With HSE06 hybrid DFT, we obtain for Pb₆S₅ [#12] a calculated bandgap of 0.00 eV.
Calculations on chalcopyrite NaPN₂ [#122] with GW (G0W0@r2SCAN) yield a calculated bandgap of 7.10 eV.
Calculations on Ba₃CmSe₇ [#44] with HSE06 hybrid DFT yield a calculated bandgap of 0.00 eV.
Calculations on Fe2Ni5Ir [Pbam] with r2SCAN meta-GGA yield a calculated bandgap of 0.00 eV.
Calculations on C₄H₇ON [#2] with r2SCAN+rVV10 yield a calculated bandgap of 5.24 eV.
Calculations on beta-Ni₂As₂O₇ [#12] with GW (G0W0@r2SCAN) yield a calculated bandgap of 4.38 eV.
Calculations on CrYbTeO₆ [#163] with HSE06 hybrid DFT yield a calculated bandgap of 3.60 eV.
Calculations on NiHgMgF₆ [#163] with HSE06 hybrid DFT yield a calculated bandgap of 3.98 eV.
With HSE06 hybrid DFT, we obtain for PtNi₂CoN [#123] a calculated bandgap of 0.00 eV.
With HSE06 hybrid DFT, we obtain for In₂Se [#141] a calculated bandgap of 0.00 eV.
Calculations on Sn₂Pt₂AcLi [#164] with HSE06 hybrid DFT yield a calculated bandgap of 0.00 eV.
With r2SCAN meta-GGA, we obtain for Co₂SbAs [#51] a calculated bandgap of 0.00 eV.
Calculations on RbK2Au3Sb2 [R-3m] with HSE06 hybrid DFT yield a calculated bandgap of 1.38 eV.
Calculations on Cs3Zr2P5S18 [Cc] with HSE06 hybrid DFT yield a calculated bandgap of 2.91 eV.
Calculations on MnRbTe₂ [#119] with r2SCAN+rVV10 yield a calculated bandgap of 0.00 eV.
With r2SCAN meta-GGA, we obtain for ZnAu₃Ag₇ [#156] a calculated bandgap of 0.00 eV.